Calculated properties

We ran r²SCAN on Co₃Mg₃Sc₂ (R3̄m) (remark: the magnetic order is undecided) and found that its magnetization M is 0.42 μB/atom.
When BaCo2SnN2 (Cmmm) is calculated with r²SCAN, the maximum local magnetic moment is 1.81 μ_B, the net magnetization is 0.00 T, the absolute spin polarisation at the Fermi level is 0.00 % and the energetic preference for ferromagnetism over the lowest-lying alternative ordering is -208 meV per magnetic atom.
When NbGaSbO₅ (Pbam) is calculated with r²SCAN+rVV10, the magnetization M is 0.00 μB/atom.
We ran r²SCAN+U+rVV10 on HoCoFeCl7 (P-1) and found that its density is 3.38 g/cm³ and its signed distance to the hull of all other phases (positive above) is 20 meV/atom.
When Ga₃CuO₆ (Cm) is calculated with r²SCAN, the magnetization M is 0.00 μB/atom.
We ran r²SCAN+U on CoPdTiO6 (P2/c) and found that its mean atomic volume is 10.3 Å³ per atom.
When FePd2ZnAs (P4/nmm) is calculated with r²SCAN, the E_form is -0.29 eV per atom.
We ran r²SCAN+U on GaTiO3 (Cmcm) and found that its magnetization M is 0.00 μB/atom.
When the (100) surface of Ga₃Ni₆GeAs₂ (Pmn2₁) (NSP calculation) is calculated with r²SCAN, the electron work function is 4.73 eV.
We ran r²SCAN+rVV10 on Mg2MoSe3 (P1) and found that its computed Eg^dir is 0.77 eV.
We ran r²SCAN on Co₃Mo₄Ti (R3̄m) and found that its mean atomic volume is 14.0 Å³ per atom.
We ran r²SCAN+rVV10 on Si₂Se₃ (P6₃/mmc) and found that its E_form is -0.22 eV per atom.
We ran r²SCAN on the (001) surface of HfLa₂O₅ (Pnma) and found that its γ_surf is 1.00 J/m^2.
When AlFeAc₂O₆ (R32) is calculated with r²SCAN+U, the magnetization M is 0.00 μB/atom.
We ran r²SCAN on Fe4Ge3 (P-3m1) and found that its mean atomic volume is 14.0 Å³ per atom.
We ran r²SCAN+U on Al₂NiGeO₆ (R3) and found that its mean atomic volume is 9.0 Å³ per atom.